{"formula": "H as an interstitial at the interface of Pd(001) on GaN(0001)", "case": "1.42×10¹⁴ per cm²", "xc": "r2SCAN", "remark": "a lone dopant may differ; an idealized interface; this method failed its lab check on Si and Ge", "electron Schottky barrier height shift, doped minus undoped [eV]": -0.02}
{"formula": "Al_(Ga,In) at the TiN(001)/In0.5Ga0.5As(001) interface", "case": "0.72·10¹⁴ at./cm²", "xc": "r2SCAN", "remark": "the Fermi level reaches a band edge; an idealized interface; this method failed its lab check on Si and Ge", "electron Schottky barrier height shift, doped minus undoped [eV]": 0.01}
{"formula": "B substituting for Si at the CoSi2(110)/Si(110) interface", "case": "1.59·10¹⁴ at./cm²", "xc": "r2SCAN", "remark": "another sort of site lies lower; the Fermi level reaches a band edge; an idealized interface; this method failed its lab check", "electron Schottky barrier height shift, doped minus undoped [eV]": 0.42}
{"formula": "Ga in place of Si at the interface of NiSi(001) on Si(001)", "case": "1.12×10¹⁴ per cm²", "xc": "HSE06", "remark": "an idealized interface; the same calculation in r2SCAN failed its lab check", "electron Schottky barrier height shift, doped minus undoped [eV]": -0.07}